1. Ga<sub>2</sub>O<sub>3</sub> in the amorphous state, O atom (bonded to 3 Ga; 3.21 Å from the defect) at interstitial H (charge -1; as a hydroxyl; nearest metals Ga at 2.4 Å, Ga at 2.5 Å, Ga at 2.5 Å, Ga at 2.6 Å and Ga at 2.9 Å): HSE06 on r2SCAN geometries (remark: such values missed their lab check; a learned potential made the glass; metals trap two of the electrons, and in HSE06 such forms are almost never as stable as charge +1) ¹⁷O quadrupolar coupling constant C_Q 5.28 MHz
2. gaseous SnMeF, name: fluoro(methyl)tin: ωB97M-V//ωB97X-D3(BJ) (remark: not checked against measurements) vertical ionization energy 8.94 eV, adiabatic IP 8.68 eV, E(neutral) − E(anion) with both at the neutral equilibrium geometry 0.76 eV, EA_adiab 0.88 eV, VDE (anion) 0.95 eV
3. wurtzite AlN carrying Si on the cation sublattice at 4.17% site occupancy and C on the anion sublattice at 4.17% site occupancy, cell and ions relaxed to zero stress, one Al<sub>46</sub>Si<sub>2</sub>C<sub>2</sub>N<sub>46</sub> SQS cell, single ferroelectric domain: r2SCAN+rVV10 (remark: this method missed its lab check) piezoelectric strain coefficient d<sub>33</sub> 5.1 pm/V, piezoelectric strain coefficient d<sub>31</sub> -2.1 pm/V, piezoelectric strain coefficient d<sub>15</sub> -2.5 pm/V, d<sub>33,f</sub> with in-plane substrate clamping, along c 3.94 pm/V
4. the aqueous equilibrium [Mn(NH3)(H2O)5]²⁺ ⇌ [Mn(NH3)(OH)(H2O)4]⁺ + H⁺: ωB97M-V/SMD//B3LYP-D4 with 12 explicit outer waters (remark: this method missed its lab check; the method's mean absolute error on like measurements is 1.6 log units) acidity constant pK_a at 25 °C 9.6, standard Gibbs energy of reaction (Δ<sub>r</sub>G°) at 25 °C 54.9 kJ mol⁻¹
5. amorphous In-Zn oxide (In:Zn = 1:1), O atom (bonded to 3 In and 1 Zn; 3.54 Å from the defect) at interstitial H (charge +1; as a hydroxyl; nearest metals Zn at 2.5 Å, In at 2.6 Å, In at 2.6 Å, Zn at 2.6 Å and Zn at 2.9 Å): HSE06 on r2SCAN geometries (remark: such values missed their lab check; a learned potential made the glass; includes a lasting rearrangement of the glass) ¹⁷O quadrupolar coupling constant C_Q 3.04 MHz
6. MoSi2 (I4/mmm), free-standing 1.17 nm thick (001) film, 9 atomic layers, both faces Si-terminated and cut 1.29 Å above the next Mo layer, with 9.7 Cl atoms/nm² adsorbed in an ordered layer on the top face, 300 K, current along [110]: r²SCAN (remark: not checked against measurements; the adsorbed atoms are so close that they probably repel and overlap) Sharvin conductance per width G<sub>Sh</sub>/W at a Fermi-level offset of -0.2 eV 5.82 G₀/nm, Sharvin conductance per width G<sub>Sh</sub>/W at a Fermi-level offset of -0.1 eV 5.45 G₀/nm, Sharvin conductance per width G<sub>Sh</sub>/W at a Fermi-level offset of +0.1 eV 5.39 G₀/nm, Sharvin conductance per width G<sub>Sh</sub>/W at a Fermi-level offset of +0.2 eV 5.53 G₀/nm
7. SiO<sub>2</sub> in the amorphous state, reaction Si-O + H2 → Si-H + H-O of one molecule with one Si-O bond, in the transition-state structure for one 1.62 Å bond of the attacked SiO4 unit, selected for a low-energy TS, the leaving O bridging 2 Si at an angle of 132°: r2SCAN+rVV10 (remark: a learned potential made the glass) atoms-in-molecules (AIM) charge on the Si undergoing attack 3.23 e, Bader charge on the leaving O atom -1.52 e, Bader charge on the attacking H atom of the molecule -0.48 e, Bader charge of the transferred hydrogen 0.41 e
8. low-density a-InGaZnO<sub>4</sub> model with ρ = 5.53 g·cm⁻³, 24 Ga atoms, undefected host, quenched structure no. 8: LAK on r2SCAN geometries (remark: such values missed their lab check; a learned potential made the glass) mean absolute C_Q(⁷¹Ga) (all sites) 16.1 MHz, ⟨abs(C_Q)⟩ of ⁷¹Ga over the 20 sites with 4 Ga–O bonds each 15.9 MHz, ⟨abs(C_Q)⟩ of ⁷¹Ga over the 4 sites with 5 Ga–O bonds each 17.1 MHz
9. In-Ga-Zn oxide (amorphous, 4:1:1 metal atomic ratio), O atom (bonded to 4 In; 2.78 Å from the defect) at an O vacancy holding one H (charge -1; as H on metal; the missing O was bonded to 3 In and 1 Ga; nearest metals In at 2.2 Å, In at 2.2 Å, Ga at 2.6 Å, In at 2.9 Å and In at 3.0 Å): r²SCAN (remark: such values missed their lab check; a learned potential made the glass; metals trap two of the electrons, and in HSE06 such forms are almost never as stable as charge +1; includes a lasting rearrangement of the glass) ¹⁷O quadrupolar coupling constant C_Q 2.57 MHz, asymmetry η<sub>Q</sub> of the quadrupole coupling tensor 0.74
10. gaseous RuCl3, 10 Pa mixed with 100 Pa of N<sub>2</sub>: unimolecular rate theory on ωB97M-V//PBE0-D3(BJ) (remark: this method missed its lab check on main-group rates; spin-orbit coupling is treated only roughly) log k upper limit (base 10, k in s⁻¹) for total one-step unimolecular decomposition at 100 °C -18.4, log k upper limit (base 10, k in s⁻¹) for total one-step unimolecular decomposition at 200 °C -12.1, log k upper limit (base 10, k in s⁻¹) for total one-step unimolecular decomposition at 300 °C -8.0, log k upper limit (base 10, k in s⁻¹) for total one-step unimolecular decomposition at 400 °C -5.3, conservative (lower-bound) decomposition temperature, total one-step unimolecular rate of 0.01 s⁻¹ 580 °C
11. Ru(0001) with 4.0 Cl/nm² on the terrace, etch step *RuO2 + *Cl → RuO2Cl(g) (the Ru is an adatom, and takes Cl from the terrace), 1.01 nm² supercell: rev-vdW-DF2//r2SCAN+rVV10 (remark: not checked against measurements; the open-shell product is less sure) reaction energy to the separated products 4.89 eV, ΔE<sub>des</sub> of the gaseous product 4.32 eV, desorption energy of the gas-phase product from its most stable adsorbed configuration found 4.47 eV
12. NbSi<sub>2</sub> (niobium disilicide) (P6<sub>2</sub>22), silicon-on-niobium-site plus niobium monovacancy pair: r2SCAN + transition-state theory with r2SCAN vibrations (remark: this method missed its lab check on diffusion in compounds; a lower path may exist) base-10 logarithm of the c-axis defect diffusivity in cm²/s at 300 °C -36.4
13. SiO<sub>2</sub>/Si(111), Si atom (bonded to 3 Si at 2.37 to 2.38 Å; 0.0 Å from the defect's centre; 0.3 Å into the Si from the interface) at a Si dangling bond (backed by three Si, a centre of the Pb family) (charge -1; 0.3 Å into the Si from the interface) in a stack: PBEsol ΔSCF on HSE06 geometries (remark: atoms' shifts narrowly missed their lab check; one small model of the interface; the frozen core made Si's shifts 12% too large in test molecules) ΔBE (Si 2p, same atom, with defect minus without) -1.31 eV, ΔE<sub>B</sub>^initial(Si 2p) vs. the same atom without the defect -1.07 eV, contribution of final-state screening to the silicon 2p XPS shift compared with the same atom without the defect -0.24 eV
14. In-Ga-Zn oxide (amorphous, 3:1:1 metal atomic ratio), O atom (bonded to 1 In, 1 Ga and 1 Zn; 2.91 Å from the defect) at interstitial H (charge -1; as H on metal; nearest metals In at 1.8 Å, In at 2.2 Å, Ga at 2.9 Å, In at 3.0 Å and Zn at 3.7 Å): HSE06 on r2SCAN geometries (remark: such values missed their lab check; a learned potential made the glass; usually not the lowest form at this charge; includes a lasting rearrangement of the glass; the sign means little, as η is near 1) ¹⁷O quadrupolar coupling constant C_Q 4.53 MHz
15. zinc blende GaN with B on 25% of the cation sites, stress-free, one quasi-random Ga36B12N48 cell: r²SCAN (remark: the same calculation in HSE06 missed its lab check) calculated band-gap energy (counting any defect levels) 2.8 eV
16. (0001) surface of cobalt covered by one quarter of a monolayer of sulfur: r2SCAN+rVV10 (remark: the added element's arrangement is assumed) E<sub>vac</sub> − E<sub>F</sub> 5.6 eV